Simulation summary

| formula | space group | method | remark | enthalpy of mixing ΔH_mix from the Fm-3m end members ThN and YN [meV atom⁻¹] |
|---|---|---|---|---|
| N4Th3Y | Pm-3m, No. 221 | PBEsol | doubtful | 16.05 |